Q: What does TASK give for a Si vacancy with N in place of C beside it near the interface of SiO2 on the polar faces of 4H-SiC (3.2 Å into the 4H-SiC from interface 1, the Si face, (0001), of 4H-SiC against SiO2) (remark: one site in one model; one charge is only metastable; the defect moves or rebonds away from this site; its rebonding leaves an atom further out short of a bond; a broken-symmetry spin state; the same calculation in HSE06 missed its lab check)?
A: The +3/0 trap level above the valence band edge of 4H-SiC is -0.07 eV.